{"formula": "VNi₆Al", "sg": "P4/mmm", "xc": "r2SCAN+rVV10", "magnetic moment [μ_B/atom]": 0.00}
{"formula": "ZrSnSe₄", "sg": "P2/m", "xc": "HSEsol", "calculated energy gap [eV]": 0.16}
{"formula": "RhIr₇", "sg": "Fm-3m", "xc": "a learned potential, in random cells that it relaxed and DFT didn't", "ordering energy from a machine-learning potential, with cells relaxed by the potential rather than by DFT [meV/atom]": -2}
{"formula": "LiW₂O₆", "sg": "Immm", "xc": "r²SCAN", "shear modulus [GPa]": 114, "E-modulus [GPa]": 262}
{"formula": "rutile stannic oxide", "case": "start: r²SCAN", "xc": "GW (G0W0@r2SCAN)", "calculated energy gap [eV]": 3.41, "measured": "band gap 3.47 eV (298 K)"}
{"formula": "Ca₂ScO₃", "sg": "Immm", "case": "interstitial Ni (Niᵢ)", "xc": "r²SCAN", "remark": "with the framework broken", "single-atom nickel binding energy in the host [eV]": -3.93}
{"formula": "Co₄Ga₃Ge", "sg": "R3", "xc": "r²SCAN", "degree of elongation of the equilibrium particle shape": 1.07, "equilibrium crystal shape (ECS) flatness": 1, "surface energy weighted by Wulff facet area fractions [J/m²]": 1.621, "ΔEf (5 nm particle) [eV/atom]": 0.037, "Wulff crystal sphericity": 0.96}
{"formula": "HfTa₃C₂", "sg": "P-3m1", "xc": "r²SCAN", "γ (most stable face and termination, C-rich limit) [J/m²]": 2.63, "C-rich-limit work function ϕ of the energetically favoured termination of the easiest-to-form face [eV]": 4.76}
{"formula": "NiCuBi2", "sg": "P-3m1", "case": "(10-13) surface, no spin", "xc": "r²SCAN", "workfunction [eV]": 4.04}
{"formula": "ordered PbTe₀.₅Se₀.₅", "sg": "R-3m", "xc": "r2SCAN+rVV10", "crystallographic density Dx [g cm⁻³]": 8.17, "energy above the convex hull of competing phases [meV/atom]": 8, "cohesive energy [eV/atom]": 3.40}
{"formula": "Sm₂BiO₂", "sg": "I4/mmm", "xc": "r2SCAN+rVV10", "bulk modulus B [GPa]": 76}
{"formula": "NiRuGa₂", "sg": "P4/mmm", "xc": "r²SCAN", "bulk modulus B [GPa]": 203}
{"formula": "L21 Ru₂FeSi", "xc": "r²SCAN", "average volume per atom [Å³/atom]": 12.7}
{"formula": "Li2ZnSnS4", "sg": "I-42m", "case": "(110) surface", "xc": "r2SCAN+rVV10", "surface energy γ [J/m²]": 0.75}
{"formula": "Zn₂SnO₄ (dizinc stannate)", "sg": "I-42d", "xc": "r2SCAN+rVV10", "magnetic moment [μ_B/atom]": 0.00}
{"formula": "ScCuSi", "sg": "P-62m", "xc": "r²SCAN", "mean E_vac for a set of vacancies [eV]": 1.95}